DFT results

low-density non-crystalline InGaZnO4 (mass density 5.53 g/cm³), Ga atom (bonded to 4 O; 3.78 Å from the defect) at an O vacancy (charge +2; the missing O was bonded to 1 In, 1 Ga and 2 Zn; nearest metals Ga at 2.4 Å, In at 2.5 Å, Zn at 2.5 Å, Zn at 2.8 Å and Ga at 3.2 Å); DFT (r2SCAN) (remark: not checked against measurements; a learned potential made the glass; without the cell's charged background, about 0.2 eV higher per unit of positive charge; with the core hole its sign may differ); Ga 1s XPS binding energy shift (initial-state approximation) referenced to the mean of all Ga sites in the defect-free film 0.61 eV; defect-induced initial-state shift in the Ga 1s binding energy of the same atom 0.06 eV